r2SCAN meta-GGA predicts that an O atom (bonded to 1 In, 1 Ga and 1 Zn at 1.84 to 2.19 Å) in InGaZnO₄ in the amorphous phase (no defects, quench #2) (remark: such values missed their lab check; a learned potential made the glass) has an electric quadrupole coupling constant C_Q of the O-17 nucleus of 4.76 MHz and a quadrupolar asymmetry of 0.51. detailed balance with unit sticking on optB88-vdW//rev-vdW-DF2 gives (CH3)3CNH2 adsorbed on Ni(111) (remark: the same calculation in rev-vdW-DF2 missed its lab check on binding energies) a log10 of the desorption rate constant in s⁻¹ at 200 °C of 3.9, a log10 of the desorption rate constant in s⁻¹ at 300 °C of 6.2 and a log10 of the desorption rate constant in s⁻¹ at 400 °C of 7.8. r2SCAN meta-GGA gives LaIr₂Ge₂ (lanthanum iridium germanide) (P4/nmm, tetragonal) (at the r2SCAN equilibrium geometry) a ⟨v_F⟩ of 4.84 ×10⁵ m/s. r2SCAN meta-GGA gives Al_Ru–V_Ru defect complex in Ru₂Al₃ intermetallic (I4/mmm, tetragonal) (remark: this method missed its lab check on diffusion in compounds; uses lower magnetic states in which it wasn't relaxed) a defect formation energy (effective), E_f^eff, for the on-stoichiometry crystal at 300 °C of 3.60 eV. transition-state theory on optB88-vdW//r²SCAN+rVV10 gives the reaction MoOF4 → MoOF3* + F* at a full inhibitor layer of acetylacetone (enol) (bound by Hacac → C5H7O2* + ½ H2; 3.4 per nm²) on clean TiN(100) (A = 1.78 nm², P = 10 Pa) (remark: not checked against measurements; each molecule is taken to wait as the bound ion; its electronic state is in doubt; the adsorbed precursor is ionized, so this holds only at about one per cell; with estimated vibrations) an Arrhenius E_a of the reaction from the adsorbed state at 400 °C of 1.67 eV, a log10 k_fwd (k_fwd in s⁻¹, adsorbed reactant) at 400 °C of -1.7 and a log10 of the site-normalized forward reaction rate in s⁻¹ at 400 °C, treating the reaction as irreversible of -2.3. r²SCAN on HSE06 geometries gives a complex of an Al vacancy defect and H at an interstitial site in aluminium nitride (charge 0, spin 1, about Cs symmetry, nucleus: Al with 4 N at 1.87 to 1.89 Å, 1.89 Å from the atom with the most spin, mean of 2 alike) (remark: the isotropic part lacks core polarization) a ²⁷Al isotropic hyperfine coupling constant of -11.8 MHz and a b(²⁷Al) = (A_∥ − A_iso)/2 of 0.69 MHz. optB88-vdW//rev-vdW-DF2 predicts that CH₂CHCH₂-precovered Rh(111) (2.0 CH₂CHCH₂ per nm²) with adsorbed O₂ (surface cell area 1.01 nm²) (remark: the same calculation in rev-vdW-DF2 missed its lab check on clean surfaces) has a ΔE_ads (negative for stable adsorption) of -1.89 eV. RPBE gives a 3-atom Pt cluster on bare cubic TaN(100), distorted (lowest form found, unreacted with the surface) (remark: the same calculation in r2SCAN+rVV10 missed its lab check; a soft, vacancy-free slab, unlike the real crystal) a cluster binding energy per atom vs. separated adatoms on the surface (positive = bound) of 0.39 eV, an energy per atom relative to the bulk metal of 0.23 eV and a binding energy per atom relative to free atoms (positive = bound) of 4.60 eV. r2SCAN meta-GGA predicts that an In atom (bonded to 6 O; 2.73 Å from the defect) at interstitial H (charge -1; as a hydroxyl; nearest metals In at 2.6 Å, In at 2.7 Å, In at 2.8 Å, In at 2.9 Å and In at 2.9 Å) in amorphous In-Zn mixed oxide with a molar In-to-Zn ratio of 5:1 (remark: such values missed their lab check, which had only other elements; a learned potential made the glass; it may ionize in a larger cell; metals trap two of the electrons, and in HSE06 such forms are almost never as stable as charge +1; includes a lasting rearrangement of the glass) has a quadrupole coupling constant C_Q of ¹¹⁵In of -341 MHz and a quadrupolar asymmetry of 0.82. r2SCAN meta-GGA predicts that an H atom (neighbours In at 1.83 Å (which has 4 O), Ga at 2.08 Å (4 O); nearest O at 2.44 and 2.71 Å) at an O vacancy holding one H (charge +1; as H on metal; the missing O was bonded to 1 In and 3 Ga; nearest metals Ga at 2.1 Å, Ga at 2.1 Å, In at 2.2 Å, Ga at 2.4 Å and Ga at 3.2 Å) in amorphous In-Ga mixed oxide with a molar In-to-Ga ratio of 1:2 (remark: such values missed their lab check, which had only other elements; a learned potential made the glass) has a NQCC C_Q for ²H of 0.051 MHz and a quadrupolar asymmetry of 0.20. r2SCAN meta-GGA gives an O atom (bonded to 2 Ga and 1 Zn; 2.51 Å from the defect) at interstitial H (charge -1; as a hydroxyl; nearest metals Ga at 2.4 Å, In at 2.4 Å, Ga at 2.6 Å, Ga at 2.7 Å and Ga at 3.3 Å) in amorphous InGaZnO_x (In/Ga/Zn molar ratio 1/4/1) (remark: such values missed their lab check; a learned potential made the glass; metals trap two of the electrons, and in HSE06 such forms are almost never as stable as charge +1; includes a lasting rearrangement of the glass) an electric quadrupole coupling constant C_Q of the O-17 nucleus of 5.04 MHz and a quadrupolar asymmetry of 0.80. ωB97M-V//r²SCAN+rVV10 predicts that the reaction O-H* + Hf(NMe2)4 → O-Hf(NMe2)3* + HNMe2 (Hf(NMe2)4 = tetrakis(dimethylamido)hafnium) at a full inhibitor layer of acetic acid (bound by AcOH + OH* → C2H3O2* + H2O; 5.4 per nm²), less one molecule per cell, on a-Al₂O₃ with a surface OH coverage of 7.2 per nm² (1.11 nm² supercell) (remark: not checked against measurements; one patch of a glass that a learned potential made; the reference layer relaxed to a lower form; the slab has a lower form) has an overall energy change of reaction from isolated reactants to isolated products of -0.07 eV. r2SCAN meta-GGA gives Si (Fd-3m) with Bi on 0.781% of the Si sites (3.9×10²⁰ cm⁻³) (periodic array of neutral dopants, at the undoped r2SCAN lattice, no spin-orbit coupling) (remark: the same calculation in HSE06 missed its lab check) a theoretical change in E_g on adding as many electrons to the undoped host in jellium of -0.004 eV, an optical effective mass of the undoped host with the same number of electrons added in a jellium background of 0.337 m₀ and an unscreened plasma energy E_p of the undoped host with an equal conduction-electron density on a uniform positive background of 1.26 eV. B3LYP-D4/C-PCM predicts that the InSb model cluster InCl₂(H₂O)-SbH₂ at the second transition state of its indium–antimony bond scission by H₃PO₄ in aqueous medium (3 further explicit waters, etchant at 1 mol/L, a path on which the metal first binds the new group; at this point: 2 H transfers) has an In-Sb bond distance (bond to the leaving group) of 2.762 Å and an absolute value of the imaginary frequency of 422 cm^-1. DFT (PBEsol) predicts that wurtzite ZnO with Ca on 8.33% of the cation sites ((0001) film at -2% biaxial strain, one quasi-random Zn44Ca4O48 cell) (remark: not checked against measurements) has a static dielectric constant in the c-plane, strain-clamped of 9.30 and a static k value along c at fixed strain of 10.15. rev-vdW-DF2//r²SCAN+rVV10 predicts that the reaction Mg(C5H5)2(g) + NH2* → NH(MgC5H5)* + C5H6(g) (exchange with a surface group; the two bonds swap partners) at a surface Ga atom on otherwise clean Al0.25Ga0.75N(10-10) (a neighbouring N bears H, 1.29 nm² cell) (remark: not checked against measurements; a higher saddle may lie on the way; crowded by its periodic images; one random arrangement of the alloy; the saddle covers only a later part of the step) has an activation barrier relative to the start of the reaction pathway of 1.56 eV, an E_TS − E(separated reactants) of -1.67 eV and a reverse reaction barrier relative to the adsorbed product state of 0.63 eV.